{"compound": "tetragonal TaAs (tantalum arsenide)", "space_group": "I41md, no. 109", "system": "freestanding [100]-oriented nanowire, 1.24 nm in diameter,, 24 atoms per unit cell, composition Ta12As12, T = 300 K, transport along the wire axis", "method": "r2SCAN", "remark": "not checked against measurements; partly reconstructed from the ideal cut; magnetic here, unlike the bulk, perhaps spuriously; another spin state competes; another spin state is nearly tied, and may conduct very differently", "ballistic conductance at E − EF = -0.1 eV [G₀]": 3.11, "ballistic conductance at E − EF = +0.2 eV [G₀]": 3.26}
{"compound": "Si diffusion in bulk Rh", "method": "r2SCAN", "remark": "this method missed its lab check", "energy penalty for substitutional occupancy by Si relative to its most stable state there [eV]": 0.00, "excess energy of the Si_Rh–V_Rh defect complex over the most favorable Si state there [eV]": 1.71}
{"compound": "Li-substituted polar orthorhombic Hf0.5Zr0.5O2 with Li on 6.25% of cation sites and 4.69% of the O sites vacant to compensate it", "system": "no applied stress, one SQS realization with cell contents Hf15Zr15Li2O61", "method": "HSE06", "remark": "the polar phase is strongly distorted; linear only in small fields", "mean static dielectric constant at fixed strain": 26.6, "εaa(0) at fixed strain, a being the long axis": 20.1, "ε22(0), electronic plus ionic, at fixed strain": 24.9, "ε33^S (static, polar axis c)": 34.9}
{"compound": "reaction Ru(PhEt)(chd)* → Ru(chd)* + PhEt* on Ru(0001) precovered with 3.8 NH per nm²", "system": "1.59 nm² cell, PhEt: ethylbenzene, chd: 1,3-cyclohexadiene", "method": "harmonic transition-state theory on rev-vdW-DF2", "remark": "this method missed its lab check on clean surfaces' barriers; may be too fast, as any rise to the separated fragments isn't counted", "log10(kf/s⁻¹) at 200 °C": 1.3, "log10(kf/s⁻¹) at 300 °C": 3.3, "log10(kf/s⁻¹) at 400 °C": 4.7}
{"compound": "(101)-oriented alpha-cristobalite SiO2 with a silanol number of 4.9 OH/nm2 (all single silanols)", "system": "reaction O-H* + SiH3Cl → O-SiH3* + HCl (first ligand exchange), A_cell = 1.63 nm²", "method": "r²SCAN+rVV10", "vacuum-aligned highest occupied eigenvalue of the slab in the final state without any gas-phase product [eV]": -7.96, "E_LUMO of the reacted slab vs. vacuum (any gas-phase product removed) [eV]": -1.48, "shift in the cell's dipole toward the vacuum after the step and purge of any gaseous product, referenced to the pre-step surface [e Å]": 0.18}
{"compound": "cubic Y2O3", "space_group": "Ia-3", "system": "Ge on Y's site next to Ge on Y's site, in its lowest form at each charge", "method": "HSE06", "remark": "not checked against measurements", "algebraically smallest eigenvalue of Pij, the elastic dipole tensor, in the 0 charge state (positive if the crystal expands) [eV]": -8.0, "middle principal value of the elastic dipole tensor Pij at q = 0 (positive = expands the crystal) [eV]": -4.0, "highest principal component of the elastic dipole tensor, P_max (charge state 0, positive for expansion of the host) [eV]": -2.0}
{"compound": "AlN (aluminum nitride)", "system": "Cr dopant on an Al site (CrAl), spin magnetic moments of 2 and 3 μB in charge states +1 and 0, respectively", "method": "r2SCAN", "remark": "from an extrapolated curve; such barriers missed their lab check, and real ones can be far lower", "ΔEb for electron capture, q = +1 (classical, from potential energy curves along the configuration coordinate) [eV]": 1.11}
{"compound": "uncovered (110) face of tantalum", "system": "surface Ta atom (bonded to H and 10 Ta, and to Br of the adsorbate; 0.1 Å above the adsorbate-free surface's top heavy atom) beside reacted HBr (split into Br (on Ta) and H (on Ta)), 0.81 nm⁻² coverage", "method": "RPBE ΔSCF on r²SCAN+rVV10 geometries", "remark": "other products may be lower", "EB(Ta 4f7/2) (EF = 0, calibrated to one experimental line) [eV]": 22.16, "Ta 4f7/2 chemical shift referenced to the substrate's own Ta 4f7/2 line [eV]": 0.59}